compound	system	method	remark	log10 of the net rate per site in s⁻¹ at 150 °C, for this reaction in the absence of competing ones	log10 of the net rate per site in s⁻¹ at 250 °C, for this reaction in the absence of competing ones	log10 of the net rate per site in s⁻¹ at 350 °C, for this reaction in the absence of competing ones
bare Mo(110)	reaction Ru(tmm)(CO)3 → C7H5O3Ru* + H* (by C-H scission; Ru(tmm)(CO)3 = tricarbonyl(trimethylenemethane)ruthenium) at a full inhibitor layer of acetic acid (bound by AcOH → C2H3O* + O* + ½ H2; 3.9 per nm²), 1.54 nm² cell, gas at 10 Pa	transition-state theory on r²SCAN+rVV10	not checked against measurements; an unconfirmed saddle; assumes that the H is carried off; the inhibitors move aside, over an unknown barrier; with estimated vibrations	-0.9	-1.3	-1.6